At the DFT-PBEsol level, Ni7GaAs2 in I4/mmm, No. 139 shows a modulus of rigidity (G) of 67 GPa and a tensile modulus of 180 GPa.
According to DFT-r2SCAN, titanium(III) sulfide in C2/m, No. 12 has a modulus of rigidity (G) of 61 GPa and a tensile modulus of 148 GPa.
At the r²SCAN+U level, Fe2Ge3O8 in C2/m, No. 12 shows a modulus of rigidity (G) of 63 GPa and a tensile modulus of 168 GPa.
At the DFT-r2SCAN level, wurtzite AlN in P63mc shows a modulus of rigidity (G) of 133 GPa and a tensile modulus of 329 GPa. Measurements on it find a shear modulus of 131 GPa (ceramic, average over several tests, plate impact tests) and a Young's modulus of 310 GPa (ceramic, 99.8% pure).
According to DFT-r2SCAN, Hf6Co8Be15 in Fm-3m has a modulus of rigidity (G) of 99 GPa and a tensile modulus of 238 GPa.
According to DFT-r2SCAN, dicobalt germanide in Pnma, No. 62 has a modulus of rigidity (G) of 86 GPa and a tensile modulus of 225 GPa.
According to DFT-r2SCAN, CdInAlS4 in I-4, No. 82 has a modulus of rigidity (G) of 20 GPa and a tensile modulus of 51 GPa.
According to DFT-r2SCAN, ScRh2Pb in Fm-3m has a modulus of rigidity (G) of 46 GPa and a tensile modulus of 124 GPa.
According to DFT-r2SCAN, Fe3Ge in Pm-3m has a modulus of rigidity (G) of 74 GPa and a tensile modulus of 194 GPa.
According to DFT-r2SCAN, Y2Te3 in Fddd has a modulus of rigidity (G) of 22.1 GPa and a tensile modulus of 54 GPa.
At the DFT-r2SCAN level, ordered MgSe0.75S0.25 in R3m, No. 160 shows a modulus of rigidity (G) of 18 GPa and a tensile modulus of 50 GPa.
At the DFT-r2SCAN level, tantala in Pnma, No. 62 shows a modulus of rigidity (G) of 44 GPa and a tensile modulus of 117 GPa. As measured, Ta2O5 (phase not stated) has a shear modulus of 58 GPa (effective C44 of textured sputtered film, surface acoustic waves) and a Young's modulus of 119 GPa (film, e-beam deposited on Co-Cr substrate).
According to r²SCAN+rVV10, C6H4BO2Br in C2/c, No. 15 has a modulus of rigidity (G) of 4 GPa and a tensile modulus of 12 GPa.
According to r²SCAN+rVV10, NaBeAs in P6_3/mmc, No. 194 has a modulus of rigidity (G) of 39 GPa and a tensile modulus of 92 GPa.
At the DFT-r2SCAN level, Y2CuS in Cmcm, No. 63 shows a modulus of rigidity (G) of 39 GPa and a tensile modulus of 101 GPa.
According to DFT-r2SCAN, ErCoSi in Pnma, No. 62 has a modulus of rigidity (G) of 68 GPa and a tensile modulus of 168 GPa.